First-principles data

r2SCAN+rVV10 gives the etch step *MoF5 + *F → MoF6(g) (the Mo is an adatom, and takes F from the terrace) on Mo(110) with a terrace F density of 8.0 per nm² (1.12 nm² cell) (remark: the saddle may be that of another motion) a molybdenum-fluorine distance in the transition-state geometry, for the bond that forms of 2.34 Å, an interatomic Mo-F distance in the activated complex (bond cleaved by the reaction) of 3.56 Å and a lower bound for the TS imaginary mode (magnitude) of 52 1/cm.